Computed values

* Ba₂CsPI₂ (space group P-6m2, hexagonal): SevenNet-l3i5 (machine-learned potential) (remark: without LO-TO splitting) highest zone-center phonon frequency 190 cm-1
* CuPbPF (space group P4/mmm, tetragonal): PBE elastic Debye temperature 242.0 K
* TaWV₂ (space group Fm-3m, cubic): r²SCAN density of states within about 0.2 eV of the Fermi level 1.239 states/eV per atom, mean Fermi velocity 4.818 10⁵ m/s
* GeC₅Si₂ (space group Cm, monoclinic), uniaxial [100] strain of +1%: r²SCAN energy relative to the unstrained cell 1.716 meV/atom, uniaxial stress, positive in tension 5.915 GPa
* Re₃NbS₆Se₂ (space group P3m1, trigonal): PBE+D3(BJ) density of states within about 0.4 eV of the Fermi level 0.755 states/eV per atom, spin polarisation near the Fermi level 1.17 %
* Hf3V2N5 (space group Immm): MS2 net magnetic moment 0.42 μB/atom
* ordered InP₀.₅As₀.₅ (space group Pmn2₁, orthorhombic), uniaxial [100] strain of +1%: GFN1-xTB (tight binding) volume 27.3 Å³/atom
* white tin (Sn): GFN1-xTB (tight binding) lowest optical phonon at the zone centre (negative if imaginary) -53.06 cm⁻¹
* ZnHg₃Se₂TeS (space group Pm, monoclinic), (001) in-plane biaxial strain of +2%: AM05 energy relative to the unstrained cell 5.499 meV/atom, mean in-plane stress, positive in tension 1.523 GPa
* Mo₂WZrSi₄ (space group Pmm2, orthorhombic): r²SCAN density 7.668 g/cm³, mean distance to the nearest neighbour 2.534 Å, lattice constant a 3.177 Å, lattice constant b 7.444 Å, lattice constant c 5.305 Å, mean distance from the W site to its 4 nearest neighbours 2.510 Å
* Sn₂Co₃Te₂ (space group R-3m, rhombohedral): LDA (remark: doubtful: it includes the strain energy of another functional's geometry) formation energy -0.04 eV/atom
* CrN (space group P6₃/mmc, hexagonal), at the lattice parameters of WN: rSCAN net magnetic moment 1.50 μB/atom